Simulation summary

adsorbed HBr on bare Ti(0001), undissociated, 0.84 molecules/nm² | r2SCAN+rVV10 (remark: the slab's magnetism is unchecked; the slab's magnetism is probably much exaggerated; at best metastable, as a reacted form is lower in r2SCAN+rVV10) | work function change on adsorption: -0.38 eV | magnitude of the adsorbate's Hirshfeld spin moment: 0.23 μB